Simulation summary

Compound  Case  Theory  Remark  Result
gas-phase reaction SiI3CH3 → CH3 + SiI3  -  PBE0-D3(BJ)  not checked against measurements  reaction enthalpy at 298 K 340.1 kJ/mol; reaction entropy at 298 K and 1 bar 166 J/(mol K)
protolytic elimination of HCl from SiH2Cl2 + CH3CH(CH3)OH to form SiH2ClOCH(CH3)2 in the gas phase  -  PBE0-D3(BJ)//ωB97X-D3(BJ)  -  reaction enthalpy at 298 K -11.6 kJ/mol
gas-phase reaction Ir(hfac)(CO)2 → Ir(hfac)(CO) + CO  hfac: hexafluoroacetylacetonate  ωB97M-V//PBE0-D3(BJ)  not checked against measurements  reaction enthalpy at 298 K 275.7 kJ/mol
the gas-phase reaction SiH2(NMe2)2 + H2O → SiH2(NMe2)(OH) + HNMe2  -  CCSD(T)//PBE0-D3(BJ)  not checked against measurements  reaction enthalpy at 298 K -36.3 kJ/mol
gas-phase oxidative-addition pathway from MoCl4 + NH3 to MoH(NH2)Cl4  -  PBE0-D3(BJ)//ωB97X-D3(BJ)  the same calculation in ωB97M-V missed its lab check on transition metals' reaction enthalpies; a species has a lower, rearranged form  reaction enthalpy at 298 K 104.9 kJ/mol
the gas-phase reaction SiH2Cl2 → SiH2Cl + Cl  -  optB88-vdW//PBE0-D3(BJ)  not checked against measurements  reaction enthalpy at 298 K 442.5 kJ/mol
gas-phase reaction SeHBr → Se + HBr  -  r²SCAN-D4//PBE0-D3(BJ)  not checked against measurements  reaction enthalpy at 298 K 166.8 kJ/mol
gas-phase reaction between MoO2Cl2 and SiH2Cl2 yielding the addition product MoO(SiH2ClO)Cl3  -  ωB97M-V//ωB97X-D3(BJ)  not checked against measurements  reaction enthalpy at 298 K -14.1 kJ/mol; Gibbs energy of reaction at 100 °C and 1 bar 49.2 kJ/mol; Gibbs energy of reaction at 200 °C and 1 bar 67.2 kJ/mol; Gibbs energy of reaction at 300 °C and 1 bar 85.2 kJ/mol; Gibbs energy of reaction at 400 °C and 1 bar 103.1 kJ/mol
the gas-phase addition WOCl4 + NH3 → W(NH2)(OH)Cl4  -  CCSD(T)//ωB97X-D3(BJ)  not checked against measurements  reaction enthalpy at 298 K 41.4 kJ/mol
gas-phase reaction SnH3(NHMe) → SnH2 + MeNH2  -  CCSD(T)//PBE0-D3(BJ)  not checked against measurements  reaction enthalpy at 298 K 63.6 kJ/mol
gas-phase reaction As(nPr)3 → AsH(nPr)2 + propene  -  PBE0-D3(BJ)  not checked against measurements  reaction enthalpy at 298 K 108.2 kJ/mol; reaction entropy at 298 K and 1 bar 183 J/(mol K)
gas-phase reaction AlH(CH3)Cl → Al(CH2)Cl + H2  -  RPBE//PBE0-D3(BJ)  not checked against measurements  reaction enthalpy at 298 K 266.3 kJ/mol
gas-phase reaction tmeda → CH3N(CH3)CHCH2 + HN(CH3)2  tmeda: tetramethylethylenediamine  r²SCAN+rVV10//PBE0-D3(BJ)  not checked against measurements  reaction enthalpy at 298 K 50.0 kJ/mol
gas-phase reaction Al(CH3CH(CH2)CH3)2(acac) → Al(CH3CH(CH2)CH3)(acac) + CH3CH(CH2)CH3  acac: acetylacetonate  RPBE//PBE0-D3(BJ)  not checked against measurements  reaction enthalpy at 298 K 255.1 kJ/mol
the gas-phase reaction In(dmap) + H2O → In(OH) + Hdmap  dmap: 1-dimethylamino-2-propoxo  PBE0-D3(BJ)  not checked against measurements  reaction enthalpy at 298 K 35.0 kJ/mol; reaction entropy at 298 K and 1 bar 24 J/(mol K)
gas-phase reaction Al(C2H5)2(MeCp) → Al(MeCp) + CH3CH2CH2CH3  -  CCSD(T)//PBE0-D3(BJ)  not checked against measurements  reaction enthalpy at 298 K 14.4 kJ/mol
gas-phase reaction Al(CH3CH(CH2)CH3)2(N(CH3)2) → Al(CH3CH(CH2)CH3)(N(CH3)2)(CH3) + CH3CHCH2  -  r²SCAN+rVV10//PBE0-D3(BJ)  not checked against measurements  reaction enthalpy at 298 K 80.6 kJ/mol
gas-phase oxidative addition Rh(EtCp)(CO) + H2 → RhH2(EtCp)(CO)  -  ωB97M-V//ωB97X-D3(BJ)  this method missed its lab check on transition metals' reaction enthalpies  reaction enthalpy at 298 K -151.4 kJ/mol; Gibbs energy of reaction at 100 °C and 1 bar -103.5 kJ/mol; Gibbs energy of reaction at 200 °C and 1 bar -90.2 kJ/mol; Gibbs energy of reaction at 300 °C and 1 bar -76.6 kJ/mol; Gibbs energy of reaction at 400 °C and 1 bar -63.0 kJ/mol
gas-phase reaction NbEt5 + NH3 → NbEt4(NH2) + C2H6  -  ωB97M-V//PBE0-D3(BJ)  not checked against measurements  reaction enthalpy at 298 K -97.2 kJ/mol; Gibbs energy of reaction at 298 K and 1 bar -100 kJ/mol; Gibbs energy of reaction at 500 K and 1 bar -101 kJ/mol; Gibbs energy of reaction at 700 K and 1 bar -102 kJ/mol
gas-phase reaction GaMe2Cl + NH3 → GaMe2(NH2) + HCl  -  CCSD(T)//PBE0-D3(BJ)  not checked against measurements  reaction enthalpy at 298 K 80.0 kJ/mol
gas-phase reaction Ta(NEt)(OtBu)3 → Ta(NEt)(OH)(OtBu)2 + Me2C=CH2  -  PBE0-D3(BJ)  not checked against measurements  reaction enthalpy at 298 K 81.0 kJ/mol; reaction entropy at 298 K and 1 bar 189 J/(mol K)
the gas-phase reaction SiH3CH3 → SiH2CH3 + H  -  optB88-vdW//PBE0-D3(BJ)  not checked against measurements  reaction enthalpy at 298 K 378.7 kJ/mol
gas-phase reaction WCl5 + SiH(NH2)3 → WHCl4 + SiCl(NH2)3  second reactant: a molecular model of a hydride on nitride; surface modeled: silicon nitride  CCSD(T)//ωB97X-D3(BJ)  not checked against measurements; strong spin-orbit coupling is left out  reaction enthalpy at 298 K -30.7 kJ/mol
gas-phase reaction AlH2Cp → AlH2 + Cp  -  CCSD(T)//PBE0-D3(BJ)  not checked against measurements  reaction enthalpy at 298 K 334.8 kJ/mol
the gas-phase reaction Al(dmap)Cl2 → Al(dmap)Cl + Cl  dmap: 1-dimethylamino-2-propoxide  PBE0-D3(BJ)  not checked against measurements  reaction enthalpy at 298 K 513.7 kJ/mol; reaction entropy at 298 K and 1 bar 139 J/(mol K)
gas-phase reaction H2O + cyclo[OSiH2OSiH2] → HOSiH2OSiH2OH  second reactant: a molecular model of a siloxane ring of two Si; surface modeled: silica  r²SCAN-D4//ωB97X-D3(BJ)  not checked against measurements  reaction enthalpy at 298 K -126.1 kJ/mol
gas-phase reaction Ru(CH2CHCH2)2(cod) → Ru(CH2CHCH2)2 + cod  cod: 1,5-cyclooctadiene  CCSD(T)//PBE0-D3(BJ)  not checked against measurements; a ground state's spin is unsure  reaction enthalpy at 298 K 259.2 kJ/mol
gas-phase reaction cyclo[C(CH3)(SiH3)CHCHCHCH] → cyclo[C(SiH3)CHCHCHCH] + CH3  -  RPBE//PBE0-D3(BJ)  not checked against measurements  reaction enthalpy at 298 K 254.3 kJ/mol
gas-phase reaction AlH2(Me-amd) → AlH2(CH3NC(CH3)NCH2) + H  Me-amd: N,N'-dimethylacetamidinate  r²SCAN-D4//PBE0-D3(BJ)  not checked against measurements  reaction enthalpy at 298 K 343.5 kJ/mol
the gas-phase reaction Ir(acac)(cod) → Ir(CH3)(cod) + CH3C(O)CHCO  acac: acetylacetonate, cod: 1,5-cyclooctadiene  CCSD(T)//PBE0-D3(BJ)  not checked against measurements  reaction enthalpy at 298 K 317.6 kJ/mol
gas-phase reaction BMe2(OEt) → BMe2(OH) + C2H4  -  ωB97M-V//PBE0-D3(BJ)  not checked against measurements  reaction enthalpy at 298 K 58.6 kJ/mol; Gibbs energy of reaction at 298 K and 1 bar 12 kJ/mol; Gibbs energy of reaction at 500 K and 1 bar -20 kJ/mol; Gibbs energy of reaction at 700 K and 1 bar -52 kJ/mol
gas-phase reaction MoOI3 → MoI3 + O  -  ωB97M(2)//PBE0-D3(BJ)  not checked against measurements  reaction enthalpy at 298 K 629.8 kJ/mol